DFT results

Formula & Space group & Functional & Result \\
\hline
triclinic C$_6$H$_{10}$O$_3$N$_2$·H$_2$O & #1 & r²SCAN+rVV10 & electrons per atom (filled shells, N 2p) 3.8; band centre from the valence band top (filled shells, N 2p) -5.13 eV \\
orthorhombic NbRh$_6$In$_5$ & #65 & r2SCAN & electrons per atom (filled shells, Nb 4d) 3.9; band centre from the Fermi level (filled shells, Nb 4d) -3.54 eV; electrons per atom (filled shells, Rh 4d) 8.4; band centre from the Fermi level (filled shells, Rh 4d) -2.74 eV; electrons per atom (filled shells, In 5s) 1.0; band centre from the Fermi level (filled shells, In 5s) -7.05 eV \\
trigonal CsKWF$_6$ & #163 & r²SCAN+U & electrons per atom (filled shells, Cs 5p) 6.0; band centre from the valence band top (filled shells, Cs 5p) -7.60 eV; electrons per atom (filled shells, K 3p) 6.0; band centre from the valence band top (filled shells, K 3p) -12.86 eV; electrons per atom (filled shells, W 5d) 3.3; band centre from the valence band top (filled shells, W 5d) -3.97 eV \\
orthorhombic TlCuNpTe$_3$ & #63 & r²SCAN+rVV10 & electrons per atom (filled shells, Np 5f) 4.0; band centre from the valence band top (filled shells, Np 5f) -0.99 eV; electrons per atom (filled shells, Te 5s) 1.7; band centre from the valence band top (filled shells, Te 5s) -10.63 eV; electrons per atom (filled shells, Te 5p) 4.4; band centre from the valence band top (filled shells, Te 5p) -2.15 eV \\
Tutton salt Tl$_2$Mg(SeO$_4$)$_2$·6H$_2$O & - & r2SCAN & electrons per atom (filled shells, Tl 6s) 2.0; band centre from the valence band top (filled shells, Tl 6s) -2.22 eV; electrons per atom (filled shells, Tl 6p) 0.4; band centre from the valence band top (filled shells, Tl 6p) -2.29 eV; electrons per atom (filled shells, H 1s) 0.4; band centre from the valence band top (filled shells, H 1s) -6.82 eV \\
hexagonal Hf$_3$Ir$_2$AuAl$_3$ & #189 & r2SCAN & electrons per atom (filled shells, Hf 5d) 3.0; band centre from the Fermi level (filled shells, Hf 5d) -3.08 eV; electrons per atom (filled shells, Ir 5d) 8.0; band centre from the Fermi level (filled shells, Ir 5d) -3.42 eV; electrons per atom (filled shells, Au 5d) 9.5; band centre from the Fermi level (filled shells, Au 5d) -6.47 eV \\
tetragonal Sc$_{12}$TiIn$_3$ & #123 & r2SCAN & electrons per atom (filled shells, Sc 3d) 1.8; band centre from the Fermi level (filled shells, Sc 3d) -0.99 eV; electrons per atom (filled shells, Ti 3d) 2.8; band centre from the Fermi level (filled shells, Ti 3d) -0.77 eV; electrons per atom (filled shells, In 5s) 1.3; band centre from the Fermi level (filled shells, In 5s) -5.85 eV \\
hexagonal Ta$_6$FeGa$_2$ & #189 & r2SCAN & electrons per atom (filled shells, Ta 5d) 4.0; band centre from the Fermi level (filled shells, Ta 5d) -2.18 eV; electrons per atom (filled shells, Fe 3d) 6.8; band centre from the Fermi level (filled shells, Fe 3d) -2.31 eV; electrons per atom (filled shells, Ga 4s) 1.1; band centre from the Fermi level (filled shells, Ga 4s) -7.30 eV \\